anatase titanium dioxide, Co on the Ti site (CoTi), net spin 1 μB at charge 0 and 2 μB at charge -1, in a metastable form at charge -1 | HSE06 (remark: the same atoms are lower as another defect; a lower electronic state was found; such energies were too low in their lab check) | vertical emission energy if radiative (electron capture at charge 0): 1.26 eV | vertical photoionization energy (electron release from charge -1): 3.27 eV
HZO (HfZrO4) (#7), Sc–vacancy defect pair (ScHf–VO), on the O site with 2 Hf + 1 Zr neighbours at a mean 2.11 Å, net spin 1 μB at charge +2 and 0 μB at charge +1 | r2SCAN (remark: one charge would lose its carrier to a band; the host also self-traps holes; such energies were too low in their lab check) | vertical photoionization energy (hole release from charge +2): 0.85 eV
hexagonal lanthanum oxide, Si–Y defect pair (SiLa–YLa), charge +1 | r2SCAN | Bader charge of La (one atom 3.5 Å from the defect's centre): 2.12 e | Bader charge of O (one atom 4.0 Å from the defect's centre): -1.45 e | Bader charge of O (one atom 4.9 Å from the defect's centre): -1.36 e | Bader charge of La (one atom 5.0 Å from the defect's centre): 2.09 e | Bader charge of O (one atom 5.3 Å from the defect's centre): -1.40 e | Bader charge of La (mean over 2 atoms 5.3 Å from the defect's centre): 2.11 e
Si(100)-(2×1), with one H on each dimer atom, Co atom (in C2HCoO2; bonded to H and 2 C, and to 3 Si of the surface) of the adsorbed product of the step Si-H* + CoCp(CO)2 → Si-Co(CO)2* + CpH, coverage 0.85 per nm² | r²SCAN ΔSCF on r²SCAN+rVV10 geometries (remark: its lab check passed, but had no case like this; its calibration, in a metal, may not carry over; the product may have lower forms; less sure for a transition metal in a compound) | core-level Co 2p3/2 binding energy (from the vacuum level of the adsorbate-free surface, calibrated to one measured line): 784.22 eV
CH3CHNCH3* on Al/Cu-terminated η2-CuAl(001), Miller indices in the b < c < a setting | rev-vdW-DF2 | shortest bond from adsorbate C to surface Al: 2.08 Å | shortest bond from adsorbate N to surface Al: 2.00 Å | C-C bond length within the adsorbate: 1.53 Å | longest C-N bond length within the adsorbate: 1.51 Å
Cu (Fm-3m), in shear on (001) along [110], other stresses relaxed | r2SCAN (remark: past the first instability in r2SCAN) | strain normal to the plane (at 14% shear strain): 4.5 %
amorphous Ga-Zn oxide (Ga:Zn = 1:1), Zn atom (bonded to 5 O; to 6 O without the defect; 3.69 Å from the defect) at an O vacancy holding two H (charge +2; as one H on metal and a hydroxyl; the missing O was bonded to 2 Ga and 1 Zn; nearest metals Ga at 1.7 Å, Ga at 1.9 Å, Zn at 2.3 Å, Zn at 2.7 Å and Ga at 3.4 Å) | LAK on r²SCAN geometries (remark: such values missed their lab check; a learned potential made the glass) | quadrupole coupling C_Q of ⁶⁷Zn: 17.6 MHz
α-alumina, Ru interstitial (Ru_i), charge 0, spin 1, about S6 symmetry, nucleus: Al with 6 O at 1.85 to 2.01 Å, 2.81 Å from the atom with the most spin, mean of 6 alike | HSE06 (remark: the ground state is unsure) | quadrupole coupling eQVzz/h of ²⁷Al: -1.93 MHz | field-gradient asymmetry η: 0.85 | net spin on the atom (in its Voronoi cell): -0.003 electrons | net p spin on the atom (in its PAW sphere): -0.001 electrons | net d spin on the atom (in its PAW sphere): -0.001 electrons
bare β-Si3N4(10-10), surface Si atom (bonded to 3 N; 0.2 Å below the adsorbate-free surface's top heavy atom; Si-N 1.64 to 1.67 Å) beside reacted SiCl4 (split into Cl2Si (on N) and 2 × Cl (on Si)), coverage 0.76 per nm² | PBEsol ΔSCF on r²SCAN+rVV10 geometries (remark: its lab check passed, but had no case like this; other products may be lower) | core-level Si 2p3/2 binding energy (from the vacuum level of the adsorbate-free surface, calibrated to one measured line): 108.27 eV | core-level Si 2p3/2 binding-energy shift (relative to the substrate's own line): 1.00 eV
bare GaAs(111)A(2×2) slab, reaction Si2H6(g) → SiH3* + SiH3* (dissociative adsorption; SiH3 goes to the Ga atom and SiH3 to the As atom) at two bonded surface atoms (bare Ga and bare As), 1.66 nm² cell | transition-state theory on rev-vdW-DF2//r²SCAN+rVV10 (remark: r2SCAN+rVV10 missed its lab check on barriers) | log10 of the rate of crossing the barrier in s⁻¹ (from the gas at 1 Torr, per free site, 400 °C): -8.9 | log10 of the rate of crossing the barrier in s⁻¹ (from the gas at 1 Torr, per free site, 550 °C): -6.9 | log10 of the rate of crossing the barrier in s⁻¹ (from the gas at 1 Torr, per free site, 700 °C): -5.6 | log10 of the rate constant of crossing the barrier in s⁻¹ (from the adsorbed state, 400 °C): -0.6 | log10 of the rate constant of crossing the barrier in s⁻¹ (from the adsorbed state, 550 °C): 1.6 | log10 of the rate constant of crossing the barrier in s⁻¹ (from the adsorbed state, 700 °C): 3.2
(0001)-oriented wurtzite AlN between shorted (111)-oriented aluminum electrodes, 8 cation planes thick, fcc Al strained to fit the film, abrupt single-domain model, polarized from bottom to top, with one N vacancy in the layer of cation plane 4 from the bottom, one per 58 Å², neutral cell | RPBE on r²SCAN+rVV10 geometries (remark: not checked against measurements; an electrode reconstructed) | vacancy formation energy (relative to N2 at 0 K, uncorrected): 4.78 eV
wurtzite-type Al0.67Sc0.33N(0001) capacitor with Ti-terminated TiN(111) electrodes at zero bias, 8 cation planes thick, ordered alloy with zigzag chains of the rarer cation, rock-salt TiN strained to fit the film, abrupt single-domain model, with 1 N removed and 1 O added for each outermost cation at its top interface, polarized away from the top interface | r²SCAN+rVV10 (remark: not checked against measurements; the electrode is strained by up to 5.6%) | shift of the top interface's electron barrier from the stoichiometric interface's: 0.34 eV
m-zirconia, La–H defect pair (La_Zr–H_i), charge +1, spin 1/2, about C1 symmetry, nucleus: H with 1 O at 0.98 Å, 1 Zr at 2.34 Å and 1 La at 2.86 Å, part of the defect, 3.98 Å from the atom with the most spin | HSE06 (remark: a lower, rearranged state exists) | principal ¹H hyperfine value (smallest in size): -0.78 MHz | principal ¹H hyperfine value (middle in size): -0.98 MHz | principal ¹H hyperfine value (largest in size): 1.71 MHz
NH2/H-terminated AlN(10-10) (one NH2 on each surface Al, one H on each surface N), band of the Al-N stretch of NH2 bonded to Al (mixed with the rock of NH2 bonded to Al; motion of the slab's own bonds; 4 modes per cell) at the reacting site before the step N-H* + Hf(NEtMe)4 → N-Hf(NEtMe)3* + HNEtMe, 0.9 nm² cell | PBEsol (remark: not checked against measurements; rough, from few k-points) | infrared intensity (per cell, summed over both in-plane directions): 90 km/mol
bixbyite In2O3(111) fluorinated with 3.4 bridging F per nm², recoil ejection of O from the surface, kick along the outward normal to the O atom, which has 3 O-In bonds to the surface and lies 0.63 Å below the highest atom, 1.78 nm² cell at 0 K, one trajectory after a recoil of 6.958 eV | r²SCAN molecular dynamics | force pulling the O back (at 5.99 fs): 3.12 eV/Å | force pulling the O back (at 12.8 fs): 4.62 eV/Å | force pulling the O back (at 20.12 fs): 3.15 eV/Å | force pulling the O back (at 31.84 fs): 1.35 eV/Å | force pulling the O back (at 46.86 fs): 0.79 eV/Å | force pulling the O back (at 67.73 fs): 0.38 eV/Å
InAl3As4 (P-43m), interstitial H, an ordered alloy, with the pure elements as reservoirs | rev-vdW-DF2 with HSE06 band edges (remark: a lower state may be missing; not checked against measurements) | formation energy with Fermi level in mid gap: 1.14 eV | most stable charge with Fermi level in mid gap: -1 e
In-Zn-O in the amorphous phase (In:Zn at. ratio 2:1), In atom (with a share of the trapped electrons; neighbours O at 2.05, 2.17, 2.19 and 2.40 Å; nearest metal In at 2.94 Å; 1.55 Å from the defect) at an O vacancy (charge 0; the missing O was bonded to 2 In and 1 Zn; nearest metals In at 1.5 Å, In at 1.9 Å, Zn at 2.1 Å, Zn at 3.6 Å and In at 3.6 Å) | r2SCAN (remark: not checked against measurements; a learned potential made the glass; includes a lasting rearrangement of the glass; with the core hole its sign may differ) | initial-state In 1s binding-energy shift (relative to its element's mean in the defect-free film): 0.23 eV | initial-state In 1s binding-energy shift (relative to the same atom without the defect): 0.29 eV
Ni (Fm-3m), free-standing 1.4 nm thick (111) film, 7 atomic layers | PBEsol (remark: not checked against measurements) | excess energy over the bulk crystal (0 K): 0.212 eV/atom | excess energy per nominal surface area (0 K): 2.30 J/m²
elementary step CH3CH2OH* → CH3CH2O* + H* on PF3-covered Mo(110) with 3.6 preadsorbed PF3 per nm², 1.12 nm² cell | optB88-vdW//rev-vdW-DF2 (remark: the same calculation in rev-vdW-DF2 missed its lab check on clean surfaces' barriers; any barrier to entering the layer is left out) | energy of the transition state relative to the gas-phase reactant: -1.03 eV
ruthenium (Ru) (#194), solute element W at the (0001)-oriented free surface, unreconstructed, with the B step (close-packed, with a triangular microfacet), on the vicinal (01-19) surface with terraces 10.5 Å wide on average, between A and B steps in turn, one W per 8.1 Å of step, with W in place of a top-layer Ru atom at the step's foot | r²SCAN+rVV10 on rescaled PBEsol geometries | magnetic moment of W: 0.0 μB
a-InGaZnO4 at a surface coverage of 6.9 OH/nm², reaction O-H* + O-TiCl3* → (O)2TiCl2* + HCl (later ligand exchange; following O-H* + TiCl4 → O-TiCl3* + HCl; the grafted Ti is bonded to one O and one OH of the surface), 1.16 nm² cell | RPBE//r²SCAN+rVV10 (remark: not checked against measurements; one patch of a glass that a learned potential made) | reaction energy (to the separated products): -0.09 eV | reaction energy (to the adsorbed products, before desorption): -0.21 eV | desorption energy of the gaseous product: 0.11 eV
SiF3CH3(ads) → CH3(ads) + SiF3(ads) on NiSi(010) (Ni–Si termination, axis order b < a < c) | harmonic transition-state theory on optB88-vdW//rev-vdW-DF2 (remark: the same calculation in rev-vdW-DF2 missed its lab check on barriers; only an estimate, as no saddle converged) | log10 of the forward rate constant in s⁻¹ (200 °C): 0.2 | log10 of the forward rate constant in s⁻¹ (300 °C): 2.1 | log10 of the forward rate constant in s⁻¹ (400 °C): 3.4 | log10 of the backward rate constant in s⁻¹ (300 °C, per site at unit coverages): -2.2 | log10 of the reaction probability per collision from the gas (300 °C): -10.5
β-Ga2O3, clean (010) surface, ordered monolayer of the alcohol C4H10O (R-OH → RO* + H*, R = butyl, H* on a surface anion), 4.37 molecules per nm², 3 per cell | rev-vdW-DF2 (remark: this kind of calculation missed its lab check; includes a rearrangement of the surface) | monolayer thickness (from the uncoated surface's top atom to the molecules', not counting H): 4.9 Å
In-Ga-O in the amorphous phase (In:Ga at. ratio 1:5), O atom (bonded to 2 In and 1 Ga; 2.63 Å from the defect) at interstitial H (charge -1; as H on metal; nearest metals Ga at 1.7 Å, In at 1.8 Å, Ga at 2.3 Å, In at 2.8 Å and Ga at 3.6 Å) | r2SCAN (remark: not checked against measurements; a learned potential made the glass; usually not the lowest form at this charge; without the cell's charged background, about 0.2 eV higher per unit of positive charge; with the core hole its sign may differ) | initial-state O 1s binding-energy shift (relative to its element's mean in the defect-free film): -0.73 eV | initial-state O 1s binding-energy shift (relative to the same atom without the defect): -0.09 eV
clean RuAl(110) surface, ordered monolayer of the phosphonic acid C7H9O3P (R-PO(OH)2 → RPO3H* + ½ H2, R = benzyl), 3.19 molecules per nm², 2 per cell | rev-vdW-DF2 (remark: not checked against measurements; r2SCAN+rVV10's magnetism here may be an artefact) | reaction energy per molecule (from the uncoated surface and the gas, negative if favourable): -2.38 eV | reaction energy per area (from the uncoated surface and the gas, negative if favourable): -7.6 eV/nm² | work function of the uncoated surface: 4.96 eV
MgO (Fm-3m), B on Mg's site next to N on O's site, charge -2 | r2SCAN (remark: such values missed their lab check) | initial-state O 1s binding-energy shift from the perfect crystal (mean over 4 atoms 2.8 Å from the defect's centre): -1.69 eV | initial-state O 1s binding-energy shift from the perfect crystal (mean over 4 atoms 3.5 Å from the defect's centre): -0.62 eV | initial-state O 1s binding-energy shift from the perfect crystal (one atom 3.8 Å from the defect's centre): -1.69 eV
ZrF3 on the Al-terminated (110) surface of D0₂₃ ZrAl3 | detailed balance with unit sticking on RPBE//rev-vdW-DF2 (remark: the same calculation in rev-vdW-DF2 missed its lab check on binding energies) | log10 of the desorption rate constant in s⁻¹ (200 °C): -1.9 | log10 of the desorption rate constant in s⁻¹ (300 °C): 1.5 | log10 of the desorption rate constant in s⁻¹ (400 °C): 3.9
H_i in a-In-Y-O (In:Y = 5:1), mean over sites, Fermi level at the conduction band minimum, against ½H2 | HSE06 (relaxed in HSE06) (remark: a learned potential made the glass; not checked against measurements; some of its traps are shallow in r2SCAN, and may ionise in a larger cell) | formation energy (charge -1): 0.59 eV
Ge4SeS3 (P-1), Re on Ge's site, an ordered alloy, on the 2i site with 2 S + 1 Se neighbours at a mean 2.48 Å | r²SCAN+rVV10 with HSE06 band edges (remark: such peaks were too low in GaN) | emission peak if radiative (electron capture at charge 0): 0.83 eV
O-doped Ge (Fd-3m, 6.8×10²⁰ cm⁻³, 1.56 at.% substitutional O), periodic array of neutral dopants, at the undoped r2SCAN lattice, site symmetry mm2, no spin-orbit coupling, conduction band edge taken at L | r2SCAN (remark: not checked against measurements; another form is close in energy, and other methods may prefer it; its carriers are neither clearly free nor bound) | energy of the conduction valley at Γ relative to the band edge (undoped host): -0.061 eV | change on doping in the energy of the conduction valley at Γ relative to the band edge: 0.001 eV | energy of the conduction valley at 0.81 of the way from Γ to X relative to the band edge (undoped host): 0.346 eV
OH-terminated m-HfO2(-111) (terminal OH: 2.3 nm⁻², bridging OH: 2.3 nm⁻²), surface Hf atom (bonded to 6 O, and to O of the adsorbate; 1.9 Å below the adsorbate-free surface's top heavy atom; one of 2 alike) beside the adsorbed product of the step Cr(CO)6 → Cr(CO)5* + CO, coverage 0.76 per nm² | PBEsol ΔSCF on r²SCAN+rVV10 geometries (remark: its lab check passed, but had no case like this; its calibration, in a metal, may not carry over; the product may have lower forms; less sure, as electrons probably drifted into a level that the hole pulls down; less sure for a transition metal in a compound) | core-level Hf 4f7/2 binding energy (from the vacuum level of the adsorbate-free surface, calibrated to one measured line): 21.13 eV
gallium phosphide (GaP), N–vacancy defect pair (NP–VP), charge 0, spin 1/2, about C1 symmetry, nucleus: Ga with 3 P at 2.38 to 2.48 Å, 3.94 Å from the atom with the most spin | DD-PBE0 on HSE06 geometries (remark: this charge is never the stable one) | net spin on the atom (in its Voronoi cell): 0.071 electrons